Simulation summary

PBE+D4 run on NaLiC2 in Imm2, +2% biaxial strain in the (010) plane finished: calculated min. direct gap = 3.710 eV
DFT-LDA run on Na₂TaNbO₆ in R3 finished: G_VRH = 75.44 GPa, Hill-averaged Young's modulus = 193.1 GPa, elastic stiffness c11 = 263.3 GPa, elastic stiffness c12 = 86.57 GPa, elastic stiffness c13 = 95.15 GPa
DFT (PBEsol) run on TiMnS₄ in P2₁/c finished: E_form = -0.76 eV/atom
DFT (PBE) run on HfSSe in P3m1, +2% biaxial strain in the (0001) plane finished: calculated band-gap energy = 0.74 eV